First-principles data

Q: What does r²SCAN+rVV10 give for dysprosium-doped tetragonal ZrO2 (space group P42/nmc) with Dy on 18.8% of its cation sites and compensating vacancies on 4.69% of its O sites (no applied stress, one SQS realization with cell contents Zr26Dy6O61) (remark: nearer to cubic than to tetragonal)?
A: The average Bader charge of Dy is 2.21 e, the average Bader charge of Zr is 2.69 e and the average Bader charge of O is -1.36 e.

Q: What does r²SCAN+rVV10 give for antipolar orthorhombic (Pbca) HfO2 with Dy on 12.5% of the cation sites and compensating vacancies on 3.12% of the O sites (stress-free, one quasi-random Hf28Dy4O62 cell)?
A: The average Bader charge of Dy is 2.20 e, the average Bader charge of Hf is 2.72 e and the average Bader charge of O is -1.37 e.